Computed values

| Compound | Symmetry | Theory | Result |
|---|---|---|---|
| C4 Si1 Ti1 V2 | P3m1 | PBEsol | formation energy per atom 0.0 eV per atom |
| TiAu2Ga | Fm-3m | PBEsol | lowest Γ-point phonon frequency excluding acoustic modes (imaginary reported as negative) 87.07 cm⁻¹ |
| In3 S1 Se1 | P2/m | WC | D(E) averaged from about 0.2 eV below to about 0.2 eV above E$_F$ 0.219 states/eV per atom |
| Br1 Sb1 Sr2 | I4$_1$/amd | MS-B86bl | V/N 38 A^3/atom |